Calculations on CaAsS3 (R-3) with r2SCAN+rVV10 yield a computed direct gap E_g,dir of 2.503 eV.
With LAK, we obtain for LiNbO3-type lithium tantalate (+3.38% shear deformation between [0001] and [11-20]) a computed direct gap E_g,dir of 4.554 eV. In the lab, unstrained LiTaO3 (R3c) shows a smallest direct gap of 4.9 eV (298 K).
Calculations on RuFeP4 (P2/m) with B1WC (remark: doubtful: the k-points may have missed a band edge, or a crossing of bands) yield a computed direct gap E_g,dir of 1.912 eV.
With LDA, we obtain for TlPbIBr2 (Cmc21) a computed direct gap E_g,dir of 2.280 eV.